r2SCAN with semicore states gives an O atom (bonded to 3 In at 2.06 to 2.13 Å) in amorphous InGaZnO$_{4}$ (a-InGaZnO$_{4}$) (no defects, quench #4) (remark: such values missed their lab check; a learned potential made the glass) a ¹⁷O quadrupolar coupling constant C_Q of 4.75 MHz.
r2SCAN+rVV10 predicts that polar orthorhombic (Pca21) HfO2 with Ta on 3.12% of the cation sites and N on 1.56% of the anion sites (stress-free, one quasi-random Hf31TaO63N cell, uniform polarization reversal with oxygen crossing the cation planes, through Pbcm) has a mean distance moved by the anions relative to the cations of 0.686 angstrom and an average effective charge carried by an anion during switching of -2.04 e.
RPBE on r2SCAN geometries predicts that the midpoint of the slip by 1/6[11-2] on (111) in a random fcc Cu0.917Ag0.083 alloy (without segregation) (remark: not checked against measurements) has a generalised stacking fault energy of 131 mJ/m².
HSE06 gives the polar Pca2₁ phase of Hf$_{0.5}$Zr$_{0.5}$O$_{2}$ with 6.25 cat.% Ho and compensating vacancies on 1.56% of O sites (0 GPa, Hf$_{15}$Zr$_{15}$Ho$_{2}$O$_{63}$ quasirandom supercell, single configuration) (remark: not checked against measurements) an a-axis lattice parameter of 5.270 angstrom, a unit-cell dimension along the b axis of 5.062 angstrom and a c-axis lattice constant of 5.101 angstrom.